{"compound": "Ba2Ir3O8 (barium iridium oxide)", "space_group": "C2/m", "method": "PBEsol", "volume [Å³/atom]": 14.9}